Calculated properties

bixbyite In₂O₃, Ag replacing In (Ag(In)), charge -1, spin 1/2, on the In site with 6 O at a mean 2.19 Å, about C2 symmetry, nucleus: In with 6 O at 2.09 to 2.22 Å, 3.43 Å from the atom with the most spin, mean of 2 alike
functional: DD-PBE0 on HSE06 geometries
¹¹⁵In nuclear quadrupole coupling constant: 151 MHz
net spin within the atom's Voronoi cell: -0.001 electrons